BaTcBr6 (C2/m) by r²SCAN+rVV10 → volume per atom 30.7 A^3/atom
Mg$_6$Pt$_5$Cu (P2/m) by r²SCAN → volume per atom 15.4 A^3/atom